{"formula": "N substituting for O near the a-HfO2/a-InGaZn4O7 interface", "case": "0.7 Å into the amorphous HfO2 from interface 2, at a site bonded to 3 Hf", "xc": "DFT-r2SCAN", "remark": "one site in one model; a metastable level in HSE06; the same calculation in HSE06 missed its lab check", "thermodynamic transition level ε(0/-1) relative to the valence band maximum of amorphous InGaZn4O7 [eV]": 1.26}
{"formula": "interstitial silver near the interface between amorphous Al2O3 and the underlying amorphous InGaZn4O7", "case": "0.1 Å into the amorphous InGaZn4O7 from interface 1, bonded to 4 O at charge +3, bonded to 4 O + 1 Zn at charge +1", "xc": "DFT-HSE06", "remark": "one site in one model; the glass itself may hold the carrier; includes a wider rearrangement of the stack; the defect moves or rebonds away from this site; not converged with the cell's size; its depth differs with its charge", "thermodynamic transition level ε(+2/+1) relative to the valence band maximum of amorphous InGaZn4O7 [eV]": 0.91, "(+2/+1) charge transition level below the CBM of amorphous InGaZn4O7 [eV]": 1.56, "thermodynamic transition level ε(+2/+1) relative to the valence band maximum of amorphous Al2O3 [eV]": 0.76, "(+2/+1) charge transition level below the CBM of amorphous Al2O3 [eV]": 4.68}